First-principles data

[DFT (r2SCAN)] LaNiRhSi2 (space group I-4m2, tetragonal): mean atomic volume = 17.0 Å^3/atom
[r²SCAN+rVV10] Sr4Bi2Sb (space group I-42d, tetragonal): mean atomic volume = 36.2 Å^3/atom
[DFT (r2SCAN)] YRhPdGe2 (space group P4/nmm, tetragonal): mean atomic volume = 17.9 Å^3/atom
[DFT (r2SCAN)] Zr5Pd4Zn (space group P4/mmm, tetragonal): mean atomic volume = 18.5 Å^3/atom